First-principles data

- TiVGeSi3 (space group C2): PBE length of lattice vector a 4.759 Å, unit-cell edge length b 8.243 Å, c 4.882 Å, ρ 5.076 g/cm³, nearest-neighbor distance averaged over all atoms 2.528 Å, conventional unit cell angle β 119.1 °
- HfZrSiGeO8 (space group I-4m2): LDA mean atomic volume 11.0 Å³ per atom
- Ge3Sn (space group C2/m), (110) surface, 11.9 Å film, hydrogen-capped: PBEsol E_surf with the bulk solid and H2 molecules as reference states 0.395 J m-2
- GaAl3N4 (space group P3m1), C substituting for N (site 4 of 4), under +3% of biaxial strain in the (0001) plane, 25% C: LDA (remark: doubtful) net spin magnetisation per cell 0.209 μ_B, largest single-site spin moment (m_max) 0.061 μ_B
- titanium orthosilicate (TiSiO4) (space group Cmmm), (010) slab, slab thickness = 12.6 Å: HSE03 ionization potential (IP) 8.52 eV
- GeSi2N4 (space group R3m), neutral nitrogen vacancy defect (Vac_{N}) (site 3 of 4), periodic cell with 28 atoms: PBEsol calculated maximum gap around the Fermi energy 0.763 eV, calculated gap between the highest occupied and lowest unoccupied levels 0.000 eV
- A15 niobium-germanium, neutral germanium vacancy defect (Vac_{Ge}), periodic cell with 32 atoms: PBEsol (remark: doubtful: the average over energy may be far from the value at the Fermi level itself, and can even change the other way) density of states N(E) averaged over approximately E_F ± 0.4 eV 1.103 states/eV per atom
- Ca2NI(11-20) surface (space group R-3m), slab thickness = 7.5 Å: PBE (remark: doubtful: it includes the strain energy of another functional's geometry) E_surf 0.49 J m-2
- CuCoCr (space group Imm2): optB88-vdW density of states N(E) averaged over approximately E_F ± 0.2 eV 0.932 states/eV per atom, Fermi velocity averaged over the Fermi surface 2.547 10⁵ m/s
- NbTaC(11-20) surface (space group P3m1), slab thickness = 6.3 Å: PBE work function Φ 3.49 eV
- MoSTe, atomically thin sheet: LDA (remark: doubtful) electron affinity 4.86 eV
- Al3BN4 (space group Cmc2_1), substitutional zinc on the aluminum site (Zn_{Al}) (site 2 of 2), 1 of 18 replaced: PBE net spin magnetisation per cell 0.926 μ_B, largest single-site spin moment (m_max) 0.097 μ_B